Simulation summary

| formula | symmetry | case | method | result |
|---|---|---|---|---|
| SrLa5In4 | P4/mmm | - | r2SCAN | density of states within about 0.4 eV of the Fermi level 0.938 states/eV per atom |
| RbO4Br | Pnma | - | HSE06 | calculated band gap 5.94 eV |
| AgInZrTe$_3$ | P$\bar{1}$ | substitutional S on the Te site (3-fold site), 1 in 18 | PET-OMat-S (machine-learned potential) | substitution energy -0.60 eV |
| NbRuNiAl | F$\bar{4}$3m | - | PBEsol | volume 13.9 Å³ per atom |
| Sc$_5$Ag$_4$Zn (101) surface | P4/mmm | 9.9 Å film | HSE06 | work function 3.54 eV |
| Mg$_2$C$_3$ (001) surface | Pnnm | 3.7 Å film | SCAN | electron affinity 2.16 eV |
| VNbO$_4$ | C2/m | - | PET-OMat-S (machine-learned potential) | lowest optical phonon at the zone centre (negative if imaginary) 102.2 cm⁻¹ |
| HfTa$_5$C$_6$ | P4/mmm | neutral Ta-site vacancy (site 1 of 3), 48-atom cell | HSE06 | density of states within about 0.4 eV of the Fermi level 0.229 states/eV per atom |
| Mo$_3$Co$_3$Al$_2$ (10$\bar{1}$0) surface | R32 | 8.0 Å film | r2SCAN+rVV10 | density of states within about 0.2 eV of the Fermi level 1.008 states/eV per atom |
| NbW$_3$ (110) surface | Fm$\bar{3}$m | 9.0 Å film | r2SCAN | density of states within about 0.2 eV of the Fermi level 0.656 states/eV per atom |
| Ga$_2$AlPAs$_2$ | Imm2 | substitutional Pb on the Ga site (next to 2 As and 2 P), under -1% of biaxial strain in the (010) plane ({100} on the underlying tetragonal axes), 10% Pb | LDA | calculated widest gap near the Fermi level 0.619 eV; calculated gap between filled and empty levels 0.000 eV |
| La$_2$PtSe | P6$_3$/mmc | neutral Se-site vacancy, 32-atom cell, from the pure elements | PBEsol | formation energy 4.17 eV |